Simulation summary

According to PET-OMat-S+D3(BJ) (machine-learned potential), monoclinic Sn3S4Se2 (#8) has a bulk modulus of 37 GPa.
At the PET-OMat-S (machine-learned potential) level, Fe2NiPt5 (I4/mmm) shows a bulk modulus of 157 GPa.
According to DFT-PBEsol, cubic ordered Rb0.25Na0.75F (#221) has a bulk modulus of 39 GPa.
According to MACE-MPA-0 (machine-learned potential), W2GeSi3 (P4mm) has a bulk modulus of 272 GPa.